DFT results

reaction Ti(N(CH3)2)4* → Ti(N(CH3)2)3* + N(CH3)2* on Si-terminated C54-TiSi2(111) precovered with 17.6 Ti per nm², 1.82 nm² surface supercell / rev-vdW-DF2 (remark: this method missed its lab check on clean surfaces' barriers; the program warned about an electronic state; the barrier may be too high, as the path starts above the reactants' lowest state) / activation energy from the adsorbed reactant: 0.31 eV
reaction SiH3N(CH3)2* → N(CH3)2* + SiH3* on Si-terminated tetragonal MoSi2(112) precovered with 12.1 O per nm², 1.24 nm² surface supercell / optB88-vdW//rev-vdW-DF2 (remark: the same calculation in rev-vdW-DF2 missed its lab check on clean surfaces' barriers; the surface itself rearranges; the layer has a lower arrangement that the search missed; may include a further rebuilding of the surface) / activation energy from the adsorbed reactant: 1.29 eV
reaction TiCpCl2* → TiCl2* + (Cp)* on Al-terminated Al3Ti(110) / optB88-vdW//rev-vdW-DF2 (remark: the same calculation in rev-vdW-DF2 missed its lab check; DFT didn't follow the whole path; an earlier saddle may be higher) / activation energy from the adsorbed reactant: 1.34 eV
elementary step CH2N* + * → CH2* + N* on tetragonal WSi2(112) with Si termination / RPBE//rev-vdW-DF2 (remark: the surface itself rearranges) / activation energy from the adsorbed reactant: 1.05 eV
reaction MoHCp(CO)2* → MoCp(CO)2* + H* on Mo(110) / r2SCAN+rVV10//rev-vdW-DF2 (remark: the same calculation in rev-vdW-DF2 missed its lab check) / activation energy from the adsorbed reactant: 0.08 eV
CH3CH2CH2(ads) → CH3CHCH2(ads) + H(ads) on TiN(100) with mixed N/Ti termination / r2SCAN+rVV10//rev-vdW-DF2 (remark: the same calculation in rev-vdW-DF2 missed its lab check) / activation energy from the adsorbed reactant: 1.20 eV
*CH2CCHC → *CHCCHC + *H on theta-CuAl2(001) (Al-terminated) / RPBE//rev-vdW-DF2 (remark: the surface itself rearranges) / activation energy from the adsorbed reactant: 1.27 eV
CH3CH(CH2)NC(ads) → CH3C(CH2)NC(ads) + H(ads) on the Ni(111) surface / rev-vdW-DF2 (remark: this method missed its lab check) / activation energy from the adsorbed reactant: 0.52 eV
the reaction BH2Cl* → BHCl* + H* on W(110) / RPBE//rev-vdW-DF2 / activation energy from the adsorbed reactant: 0.44 eV / transition-state level on the energy profile, with the gas-phase reactant as zero: -1.69 eV
CHNH2(ads) → CHNH(ads) + H(ads) on the Ru(10-11) surface / optB88-vdW//rev-vdW-DF2 (remark: the same calculation in rev-vdW-DF2 missed its lab check) / activation energy from the adsorbed reactant: 0.72 eV
surface reaction BCl(ads) → B(ads) + Cl(ads) on Co(0001) / rev-vdW-DF2 (remark: this method missed its lab check) / activation energy from the adsorbed reactant: 0.96 eV
reaction Ni(EtCp)2* → Ni(cyclo[C(CHCH3)CHCHCHCH])(EtCp)* + H* on Ni/Si-terminated NiSi(111) / r2SCAN+rVV10//rev-vdW-DF2 (remark: the same calculation in rev-vdW-DF2 missed its lab check) / activation energy from the adsorbed reactant: 1.00 eV / transition-state level on the energy profile, with the gas-phase reactant as zero: -1.03 eV
the reaction CHCHCHCHCHCHCC* → CHCHCHCC* + CHCHCH* on Cu(111) / optB88-vdW//rev-vdW-DF2 (remark: the same calculation in rev-vdW-DF2 missed its lab check) / activation energy from the adsorbed reactant: 1.44 eV
reaction HiPr-amd* → iPr-amd* + H* on Co/Si-terminated CoSi2(110), HiPr-amd: N,N'-diisopropylacetamidine, iPr-amd: N,N'-diisopropylacetamidinate / rev-vdW-DF2 (remark: this method missed its lab check) / activation energy from the adsorbed reactant: 0.72 eV / transition-state level on the energy profile, with the gas-phase reactant as zero: -1.01 eV
CHCH2CCCHCHC(ads) → CHCHCCCHCHC(ads) + H(ads) on the Ir(211) surface / optB88-vdW//rev-vdW-DF2 (remark: the same calculation in rev-vdW-DF2 missed its lab check) / activation energy from the adsorbed reactant: 0.65 eV
surface reaction RhH(PF3)_ads → RhH_ads + PF3_ads at the Al/Rh-terminated (110) surface of RhAl / RPBE//rev-vdW-DF2 (remark: the barrier may be too low, as DFT didn't follow the whole path; an earlier saddle may be higher) / activation energy from the adsorbed reactant: 0.98 eV
the reaction Pt(CH3)2* → Pt(CH2)(CH3)* + H* on Pt(111) / rev-vdW-DF2 (remark: this method missed its lab check; a stray imaginary mode, so a lower structure may lie near) / activation energy from the adsorbed reactant: 0.55 eV
CH3CCHCCH(ads) → CH2CCHCCH(ads) + H(ads) on IrAl(110) with mixed Al/Ir termination / optB88-vdW//rev-vdW-DF2 (remark: the same calculation in rev-vdW-DF2 missed its lab check) / activation energy from the adsorbed reactant: 0.94 eV
CH3C(C)CH(ads) → CH3CC(ads) + CH(ads) on Mo3Si(110) with Si termination / rev-vdW-DF2 (remark: this method missed its lab check) / activation energy from the adsorbed reactant: 1.57 eV
AlCl3I(ads) → AlCl3(ads) + I(ads) on Al3Sc(111) with mixed Al/Sc termination / RPBE//rev-vdW-DF2 / activation energy from the adsorbed reactant: 0.23 eV
surface reaction H2* → 2 H* over the Si-terminated (111) plane of NiSi2 / r2SCAN+rVV10//rev-vdW-DF2 (remark: the same calculation in rev-vdW-DF2 missed its lab check) / activation energy from the adsorbed reactant: 0.79 eV / transition-state level on the energy profile, with the gas-phase reactant as zero: 0.74 eV
reaction SiCH2CHCH2* → CH2CHCH2* + Si* on Si-terminated PtSi(011) (axes b < a < c) / optB88-vdW//rev-vdW-DF2 (remark: the same calculation in rev-vdW-DF2 missed its lab check) / activation energy from the adsorbed reactant: 0.63 eV
the reaction SiCl3I* → SiCl2I* + Cl* on Si-terminated MnP-type RhSi(011) (axes b < a < c) / RPBE//rev-vdW-DF2 (remark: further bonds break past the saddle; the reactant is unbound in this method, so this means little) / activation energy from the adsorbed reactant: 0.45 eV
reaction Ta((CH3)3CNH)(NH)* → Ta((CH3)3CNH)N* + H* on N-terminated ε-TaN(10-11) / RPBE//rev-vdW-DF2 / activation energy from the adsorbed reactant: 0.54 eV
SiH2Cl2(ads) → SiH2Cl(ads) + Cl(ads) on the Rh(211) surface / r2SCAN+rVV10//rev-vdW-DF2 (remark: the same calculation in rev-vdW-DF2 missed its lab check; it probably has a faster way to split; the saddle is mainly another motion than the bond's breaking; the slab's lower magnetic state isn't used; further bonds break past the saddle) / activation energy from the adsorbed reactant: 0.03 eV / transition-state level on the energy profile, with the gas-phase reactant as zero: -1.08 eV
reaction Ru(Me-amd)2(CO)2* → Ru(Me-amd)(CO)2* + Me-amd* on Al-terminated RuAl(100), Me-amd: N,N'-dimethylacetamidinate / rev-vdW-DF2 (remark: this method missed its lab check; the saddle is mainly another motion than the bond's breaking) / activation energy from the adsorbed reactant: 1.00 eV / transition-state level on the energy profile, with the gas-phase reactant as zero: -1.19 eV
the reaction Mo(NH2)Cl* → MoCl* + NH2* on Mo/N-terminated β-Mo2N(001) / RPBE//rev-vdW-DF2 (remark: the program warned about an electronic state) / activation energy from the adsorbed reactant: 1.00 eV
the reaction N(CH3)3* → CH3N(CH2)CH3* + H* on Al-terminated γ-TiAl(110) / r2SCAN+rVV10//rev-vdW-DF2 (remark: the same calculation in rev-vdW-DF2 missed its lab check; the slab's lower magnetic state isn't used) / activation energy from the adsorbed reactant: 1.67 eV / transition-state level on the energy profile, with the gas-phase reactant as zero: 0.52 eV
reaction AlH2(iPr-amd)* → AlH2* + iPr-amd* on Al/Co-terminated CoAl(110), iPr-amd: N,N'-diisopropylacetamidinate / rev-vdW-DF2 (remark: this method missed its lab check; only an estimate, as no saddle converged; further bonds break past the saddle) / activation energy from the adsorbed reactant: 3.45 eV / transition-state level on the energy profile, with the gas-phase reactant as zero: -0.47 eV
scission of chemisorbed SiH2OH into adsorbed SiH2 and adsorbed OH on CsCl-type RuSi(110) with Ru/Si termination / rev-vdW-DF2 (remark: this method missed its lab check; the saddle is mainly another motion than the bond's breaking) / activation energy from the adsorbed reactant: 1.36 eV
elementary step TaI4* + * → TaI3* + I* on Al3Ta(110) with Al termination / rev-vdW-DF2 (remark: this method missed its lab check) / activation energy from the adsorbed reactant: 0.15 eV
the reaction Al(iPr-amd)(C2H5)2* → Al(iPr-amd)(C2H5)* + C2H5* on Al/Ni-terminated NiAl(110), iPr-amd: N,N'-diisopropylacetamidinate / optB88-vdW//rev-vdW-DF2 (remark: the same calculation in rev-vdW-DF2 missed its lab check) / activation energy from the adsorbed reactant: 0.85 eV / transition-state level on the energy profile, with the gas-phase reactant as zero: -0.29 eV